Calculated properties

Ti3CN2 [P-3m1], (10-10) surface, 10.4 Å film
functional: PET-MAD-S 1.6 (machine-learned potential)
specific surface energy: 3.44 J/m²

CsAs4F13 [I-4], neutral F vacancy (site 4 of 4), 36-atom cell, from the pure elements
functional: GGA-PBEsol
E_f: 4.44 eV

Ta2HfAlC2 [#187], Ga-for-Al substitution (Ga_{Al}) (next to 6 Al and 6 Ta), 1/6 substitution
functional: GGA-PBE
lattice parameter along the a axis: 3.194 angstrom
c lattice constant: 19.08 angstrom
avg. dopant–NN distance (12 neighbors): 3.028 angstrom
relative change in mean atomic volume: -0.068 %

YSc2N3 [#12], neutral Y vacancy (V_{Y}), 24-atom supercell, referenced to the pure elements
functional: PET-OMat-S (machine-learned potential)
E_f: 8.75 eV

Ba2ZrSnO6 [#225], Nb-for-Sn substitution (Nb_{Sn}), 1/4 substitution
functional: GGA-PBEsol
remark: doubtful
total magnetization of the cell: 0.333 μ_B
maximum atom-resolved spin moment: 0.115 μ_B

ruthenium(IV) oxide (RuO2) [#136], (001)-oriented surface, t_film = 7.7 Å
functional: r²SCAN
average DOS within approximately ±0.2 eV of the Fermi level: 0.482 states/eV per atom

Ru [Fm-3m], (110) surface, 6.7 Å film
functional: GGA-PBE
specific surface energy: 2.79 J/m²

NiCu5 [#12], (100)-oriented surface, t_film = 4.1 Å
functional: DFT-LDA
calculated band-gap energy: 0.00 eV

Sn2GeSe6 [#148], 2D slab, 3L
functional: MS2
calculated minimum direct band gap: 0.783 eV

BaYbPBr [#160]
functional: GGA-PBE
remark: 4f levels left out
calculated minimum direct band gap: 1.453 eV

zinc metagermanate ilmenite
functional: r2SCAN+D3(BJ)
average volume per atom: 9.8 Å³/atom